DFT (r2SCAN) gives an O atom (bonded to 3 In and 1 Ga; 2.52 Å from the defect) at an O vacancy holding one H (charge -1; as H on metal; the missing O was bonded to 2 In and 1 Ga; nearest metals Ga at 1.7 Å, In at 1.8 Å, In at 2.2 Å, Ga at 3.3 Å and Zn at 3.5 Å) in amorphous InGaZnO4 (cooled at 3 K/ps) (remark: such values missed their lab check; a learned potential made the glass; it may ionize in a larger cell; metals trap two of the electrons, and in HSE06 such forms are almost never as stable as charge +1) a ¹⁷O QCC (C_Q) of 4.03 MHz and an asymmetry η_Q of the quadrupole coupling tensor of 0.77.